DFT results

DFT-PBEsol run on Ni (space group Fm-3m), kink in the A step (close-packed, with a square microfacet) on the (111) surface, unreconstructed, from the vicinal (659) surface with kinks 8.6 Å apart and terraces 8.1 Å wide (remark: the same calculation in r2SCAN+rVV10 missed its lab check) finished: kink energy = 188 meV, average distance between independent, thermally generated kinks as estimated at 25 °C = 180 nm, average distance between independent, thermally generated kinks as estimated at 200 °C = 12 nm, average distance between independent, thermally generated kinks as estimated at 400 °C = 3.3 nm